Simulation summary

compound, symmetry, system, method, result
CrMnSe4, No. 12, -, DFT-LDA, density of states within about 0.2 eV of the Fermi energy 0.414 states/eV per atom; DOS spin polarization near E_F 52.50 %; largest single-site spin moment (m_max) 2.878 μ_B
alpha-WB, I41/amd, at 10 GPa, SG4, density of states within about 0.2 eV of the Fermi energy 0.289 states/eV per atom
MnCu4Zn5, P4/mmm, -, MS-PBEl, density of states within about 0.2 eV of the Fermi energy 0.323 states/eV per atom; DOS spin polarization near E_F -18.20 %; largest single-site spin moment (m_max) 2.972 μ_B
Ti5C2N3, No. 71, -3% biaxial strain in the (001) plane, hybrid DFT (HSE06), density of states within about 0.2 eV of the Fermi energy 0.275 states/eV per atom; strain energy 36.91 meV/atom; direction-averaged in-plane stress σ_ip (positive for tension) -21.66 GPa
Cd2PbSiP4, No. 121, on the lattice of Cd2PbSiAs4, GAM, density of states within about 0.2 eV of the Fermi energy 0.235 states/eV per atom
SrPd2SnP, No. 107, -, DFT (PBEsol), density of states within about 0.2 eV of the Fermi energy 0.451 states/eV per atom
Mo3SSe3Te2, No. 8, -, rev-vdW-DF2, density of states within about 0.2 eV of the Fermi energy 0.559 states/eV per atom
Sr4AuCd3, No. 25, -, DFT (r2SCAN), density of states within about 0.2 eV of the Fermi energy 0.795 states/eV per atom
Ga2AlN2As, No. 156, on the lattice of Ga2AlN2P, DFT (PBEsol), density of states within about 0.2 eV of the Fermi energy 0.166 states/eV per atom
YLuSb, No. 129, -, WC, density of states within about 0.2 eV of the Fermi energy 0.758 states/eV per atom
YPo, No. 194, -, PBEsol+SOC, density of states within about 0.2 eV of the Fermi energy 0.697 states/eV per atom
RhRu6, No. 166, -, DFT (r2SCAN), density of states within about 0.2 eV of the Fermi energy 1.041 states/eV per atom